HSE06 hybrid DFT run on AgC6F5 in P-1 finished: theoretical smallest direct gap = 4.11 eV, theoretical SOC-corrected band gap = 4.08 eV
r2SCAN meta-GGA run on Fe3GaAl2 in Pmmm, (110) surface finished: r2SCAN molecular adsorption energy of N2 = -0.16 eV